Calculated properties

* AlAs/AlAs0.5Sb0.5 on AlAs0.75Sb0.25(001): HSE06 with spin–orbit coupling barrier height for electrons going from AlAs to AlAs0.5Sb0.5 0.188 eV, barrier height for holes going from AlAs to AlAs0.5Sb0.5 -0.563 eV, computed energy gap of AlAs 1.79 eV, computed energy gap of AlAs0.5Sb0.5 1.42 eV
* GaAs/Al0.0625Ga0.9375As0.75P0.25 on GaAs(001): HSE06 with spin–orbit coupling barrier height for electrons going from GaAs to Al0.0625Ga0.9375As0.75P0.25 0.157 eV, barrier height for holes going from GaAs to Al0.0625Ga0.9375As0.75P0.25 0.107 eV, computed energy gap of GaAs 1.30 eV, computed energy gap of Al0.0625Ga0.9375As0.75P0.25 1.57 eV
* Ge0.875Sn0.125/Si0.4375Ge0.5625 on Ge0.9Sn0.1(001): HSE06 with spin–orbit coupling barrier height for electrons going from Ge0.875Sn0.125 to Si0.4375Ge0.5625 -0.131 eV, barrier height for holes going from Ge0.875Sn0.125 to Si0.4375Ge0.5625 0.286 eV, computed energy gap of Ge0.875Sn0.125 0.280 eV, computed energy gap of Si0.4375Ge0.5625 0.435 eV
* junction between GaAs1−xPx (x = 0.0625) and In0.25Al0.75As0.3125P0.6875, (001) orientation, at the in-plane lattice constant of AlAs0.5625P0.4375: HSE06 with spin–orbit coupling barrier height for electrons going from GaAs0.9375P0.0625 to In0.25Al0.75As0.3125P0.6875 -0.114 eV, barrier height for holes going from GaAs0.9375P0.0625 to In0.25Al0.75As0.3125P0.6875 0.689 eV, computed energy gap of GaAs0.9375P0.0625 1.44 eV, computed energy gap of In0.25Al0.75As0.3125P0.6875 2.01 eV